Simulation summary

## C2 adsorbed on Rh(111) precovered with 7.9 O per nm², 1.01 nm² cell
rev-vdW-DF2 results
remark: the layer rearranges into a higher form than its reference, and a lower one may exist; the search may have missed a lower arrangement of the layer
minimum adsorbate–surface C–Rh distance: 1.99 Å
d(C–C) in the adsorbate: 1.36 Å